Within PET-OMat-S (machine-learned potential), HgO [P6$_3$mc] (remark: without LO-TO splitting) is found to have a highest optical phonon frequency at Γ of 370 cm^-1. ZnCd$_2$Se$_2$Te [P3m1] was studied in PET-MAD-S 1.6 (machine-learned potential) (remark: without LO-TO splitting), where its highest optical phonon frequency at Γ equals 214 cm^-1. Cd$_2$CaCs$_2$Se$_4$ [C2/m] was studied in r2SCAN (remark: without LO-TO splitting), where its highest optical phonon frequency at Γ equals 214 cm^-1. Within MACE-MPA-0 (machine-learned potential), Be$_2$LiNaSb$_2$ [P$\bar{3}$m1] (remark: without LO-TO splitting) is found to have a highest optical phonon frequency at Γ of 427 cm^-1. NiSr$_2$O$_3$ [Immm] was studied in PET-OMat-S (machine-learned potential) (remark: without LO-TO splitting), where its highest optical phonon frequency at Γ equals 512 cm^-1. TiRhCuSn [F-43m] was studied in BEEF-vdW (remark: without LO-TO splitting), where its highest optical phonon frequency at Γ equals 197 cm^-1. NiCu3Ag2 [P-3m1] was studied in EAM (force field) (remark: without LO-TO splitting), where its highest optical phonon frequency at Γ equals 260 cm^-1. Hg2STe [Pmn21] (at 1.5 GPa) was studied in LDA (remark: without LO-TO splitting), where its highest optical phonon frequency at Γ equals 274 cm^-1. Al$_2$ZnW [I$\bar{4}$m2] (pressure: 5 GPa) was studied in PBEsol (remark: without LO-TO splitting), where its highest optical phonon frequency at Γ equals 379 cm^-1. Within SevenNet-0 (machine-learned potential), Pb$_2$BaF$_6$ [Immm] (remark: without LO-TO splitting) is found to have a highest optical phonon frequency at Γ of 291 cm^-1. Within vdW-DF2, LaInTe$_2$ [R3m] (remark: without LO-TO splitting) is found to have a highest optical phonon frequency at Γ of 127 cm^-1. MgCdSe2 [Pmn21] was studied in LDA (remark: without LO-TO splitting), where its highest optical phonon frequency at Γ equals 278 cm^-1. double perovskite TaLuBa$_2$O$_6$ was studied in HSE06 (remark: doubtful: the cell's symmetry or starting geometry may have kept it from a lower structure; without LO-TO splitting), where its highest optical phonon frequency at Γ equals 837 cm^-1. Within PBEsol, ZnAg$_2$ [I4/mmm] (biaxial ε$_∥$ = +2.4%, (100) plane) (remark: without LO-TO splitting) is found to have a highest optical phonon frequency at Γ of 171 cm^-1. Within SG4, TiRh2In [Fm-3m] (remark: without LO-TO splitting) is found to have a highest optical phonon frequency at Γ of 207 cm^-1. Within GFN1-xTB (tight binding), Ga$_2$In$_3$B$_2$As$_7$ [R3m] (remark: without LO-TO splitting) is found to have a highest optical phonon frequency at Γ of 609 cm^-1. Within MACE-MPA-0 (machine-learned potential), Y2AgP2O [C2/m] (remark: without LO-TO splitting) is found to have a highest optical phonon frequency at Γ of 414 cm^-1. B19 WIr [Pmma] (+1.6% biaxial strain in the (001) plane) was studied in LDA (remark: without LO-TO splitting), where its highest optical phonon frequency at Γ equals 192 cm^-1. Within PET-OMat-S (machine-learned potential), L10 IrTa (remark: without LO-TO splitting) is found to have a highest optical phonon frequency at Γ of 166 cm^-1. SnCdNa$_2$S$_4$ [I$\bar{4}$] (sheared by +3.38% between the [110] and [001] axes) was studied in r2SCAN (remark: without LO-TO splitting), where its highest optical phonon frequency at Γ equals 350 cm^-1. Within r2SCAN, ZrSc$_3$ [Pm$\bar{3}$m] (remark: without LO-TO splitting) is found to have a highest optical phonon frequency at Γ of 209 cm^-1. Mg$_3$BN$_3$ [P4/mmm] (biaxial ε$_∥$ = +3%, (001) plane) was studied in vdW-DF-cx (remark: without LO-TO splitting), where its highest optical phonon frequency at Γ equals 1701 cm^-1. NbV2MoB4 [Amm2] was studied in PET-MAD-S 1.6 (machine-learned potential) (remark: without LO-TO splitting), where its highest optical phonon frequency at Γ equals 708 cm^-1. Within HSE06, RbCsTeF$_6$ [P3] (remark: without LO-TO splitting) is found to have a highest optical phonon frequency at Γ of 542 cm^-1. Within SevenNet-l3i5 (machine-learned potential), MoIrRuNb [Pmmm] (remark: without LO-TO splitting) is found to have a highest optical phonon frequency at Γ of 159 cm^-1. Within HSE03, MgTi5 [P-6m2] (at 15 GPa) (remark: without LO-TO splitting) is found to have a highest optical phonon frequency at Γ of 344 cm^-1. Sr$_3$Na$_3$AsSb$_2$ [P$\bar{6}$2m] (pressure: 1.5 GPa) was studied in PET-OMat-S (machine-learned potential) (remark: without LO-TO splitting), where its highest optical phonon frequency at Γ equals 207 cm^-1. AlSn3C3N [Pm] was studied in HSE06 (remark: without LO-TO splitting), where its highest optical phonon frequency at Γ equals 726 cm^-1. B$_2$BrI$_5$ [Pm] (pressure: 4 GPa) was studied in PET-OMat-S+D3(BJ) (machine-learned potential) (remark: without LO-TO splitting), where its highest optical phonon frequency at Γ equals 754 cm^-1. Within PBEsol, La$_2$Ge$_2$Se [R$\bar{3}$m] (pressure: 6 GPa) (remark: without LO-TO splitting) is found to have a highest optical phonon frequency at Γ of 233 cm^-1. Within rVV10, SiF4 [I-43m] (remark: without LO-TO splitting) is found to have a highest optical phonon frequency at Γ of 923 cm^-1. Within r2SCAN, CuTa$_5$ [Cmmm] (remark: without LO-TO splitting) is found to have a highest optical phonon frequency at Γ of 185 cm^-1.